ωB97M-V//ωB97X-D3(BJ) run on the gas-phase dissociation WCl5(OEt)⁻ → WCl5⁻ + OEt (remark: not checked against measurements; far from the other functionals; a structure keeps a stray imaginary mode) finished: dissociation energy at 0 K = 3.00 eV
ωB97M-V//ωB97X-D3(BJ) run on the gas-phase dissociation InH2Et⁺ → InH2⁺ + C2H5 (remark: not checked against measurements) finished: dissociation energy at 0 K = 0.97 eV
ωB97M-V//ωB97X-D3(BJ) run on the gas-phase dissociation TiCl2(NMe2)⁺ → TiCl(NMe2)⁺ + Cl (remark: not checked against measurements) finished: dissociation energy at 0 K = 3.78 eV
ωB97M-V//ωB97X-D3(BJ) run on the gas-phase dissociation AlH2(AsH3)⁺ → AlH(AsH3)⁺ + H (remark: not checked against measurements) finished: dissociation energy at 0 K = 3.46 eV
ωB97M-V//ωB97X-D3(BJ) run on reaction B(O)H⁺(g) → BH(g) + O⁺(g) (remark: not checked against measurements; unsure, as CCSD(T) disagrees) finished: dissociation energy at 0 K = 10.26 eV
ωB97M-V//ωB97X-D3(BJ) run on gas-phase dissociation MoCp2Cl⁺ → MoCp2⁺ + Cl (remark: not checked against measurements; a ground state's spin is unsure) finished: dissociation energy at 0 K = 3.07 eV
ωB97M-V//ωB97X-D3(BJ) run on bond cleavage in gaseous RuOCl⁻ yielding RuO⁻ and a neutral Cl atom (remark: not checked against measurements) finished: dissociation energy at 0 K = 4.85 eV
ωB97M-V//ωB97X-D3(BJ) run on reaction SiF(NH₂)₂⁺(g) → Si(NH₂)₂(g) + F⁺(g) (remark: not checked against measurements) finished: dissociation energy at 0 K = 15.61 eV
ωB97M-V//ωB97X-D3(BJ) run on gas-phase dissociation FeCpCl(CO)2⁻ → FeCpCl(CO)⁻ + CO (remark: not checked against measurements; a ground state's spin is unsure) finished: dissociation energy at 0 K = 0.46 eV
ωB97M-V//ωB97X-D3(BJ) run on bond cleavage in gaseous HfH₄⁻ yielding HfH₃⁻ and a neutral H atom (remark: not checked against measurements; a ground state's spin is unsure) finished: dissociation energy at 0 K = 3.45 eV
ωB97M-V//ωB97X-D3(BJ) run on gas-phase dissociation HfCpH⁺ → HfCp⁺ + H (remark: not checked against measurements; a ground state's spin is unsure; spin-contaminated) finished: dissociation energy at 0 K = 2.84 eV
ωB97M-V//ωB97X-D3(BJ) run on gas-phase dissociation Hf(NH2)(NMe2)⁻ → Hf(NMe2) + NH2⁻ (remark: not checked against measurements; more diffuse functions might bind the anion more) finished: dissociation energy at 0 K = 3.75 eV
ωB97M-V//ωB97X-D3(BJ) run on bond cleavage in gaseous WF₂Cl₃⁻ yielding WFCl₃⁻ and a neutral F atom (remark: not checked against measurements) finished: dissociation energy at 0 K = 5.41 eV
ωB97M-V//ωB97X-D3(BJ) run on gas-phase dissociation isoprene⁺ → CH2CHC(CH2)2⁺ (rearranged) + H, parent molecule: 2-methyl-1,3-butadiene (remark: not checked against measurements) finished: dissociation energy at 0 K = 3.07 eV
ωB97M-V//ωB97X-D3(BJ) run on gas-phase dissociation SeH(OtBu)⁺ → SeH + OtBu⁺ (rearranged) (remark: not checked against measurements; the ion is at best metastable) finished: dissociation energy at 0 K = -0.27 eV
ωB97M-V//ωB97X-D3(BJ) run on the gas-phase dissociation CuCl(thf)⁻ (in loosely held pieces) → Cu(thf) + Cl⁻, thf: tetrahydrofuran (remark: not checked against measurements) finished: dissociation energy at 0 K = 1.53 eV
ωB97M-V//ωB97X-D3(BJ) run on gas-phase dissociation SiMe3(OCH2CF3)⁺ → SiMe3⁺ + OCH2CF3 (remark: not checked against measurements) finished: dissociation energy at 0 K = 1.85 eV
ωB97M-V//ωB97X-D3(BJ) run on gas-phase dissociation ZnEt(OiPr)⁺ → ZnEt⁺ + OiPr (remark: not checked against measurements) finished: dissociation energy at 0 K = 2.00 eV
ωB97M-V//ωB97X-D3(BJ) run on the gas-phase dissociation AsOCl3⁺ → AsOCl2 + Cl⁺ (remark: not checked against measurements) finished: dissociation energy at 0 K = 5.24 eV
ωB97M-V//ωB97X-D3(BJ) run on the gas-phase dissociation PtF⁻ → Pt + F⁻ (remark: not checked against measurements; unsure, as CCSD(T) disagrees; a ground state's spin is unsure) finished: dissociation energy at 0 K = 2.32 eV
ωB97M-V//ωB97X-D3(BJ) run on gas-phase elimination of an atomic fluorine anion from BiF₄⁻ to leave BiF₃ (remark: not checked against measurements) finished: dissociation energy at 0 K = 2.97 eV
ωB97M-V//ωB97X-D3(BJ) run on the gas-phase dissociation i-C3F7OCH3⁻ (in loosely held pieces) → CH3OCFCF3 + CF3⁻, parent molecule: heptafluoroisopropyl methyl ether (remark: not checked against measurements) finished: dissociation energy at 0 K = 2.65 eV
ωB97M-V//ωB97X-D3(BJ) run on the gas-phase dissociation PtI2⁻ → PtI⁻ + I (remark: not checked against measurements) finished: dissociation energy at 0 K = 3.85 eV
ωB97M-V//ωB97X-D3(BJ) run on reaction CdF₂⁺(g) → CdF(g) + F⁺(g) (remark: not checked against measurements) finished: dissociation energy at 0 K = 9.04 eV